First-principles data

crystal; case; theory; remark; binding energy (positive if bound) relative to interstitial F 3.2 Å into the amorphous SiO2 (Fermi level at the VBM of 4H-SiC) [eV]; binding energy (positive if bound) relative to interstitial F 3.2 Å into the amorphous SiO2 (Fermi level at mid-gap of 4H-SiC) [eV]; binding energy (positive if bound) relative to interstitial F 3.2 Å into the amorphous SiO2 (Fermi level at the CBM of 4H-SiC) [eV]
near-interface V_O–F complex for SiO2 on polar-face 4H-SiC; 3.1 Å into the amorphous SiO2 from interface 1, the Si face, (0001), of 4H-SiC against SiO2; HSE06; "one site in one model; not checked against measurements"; 5.10; 3.39; 0.92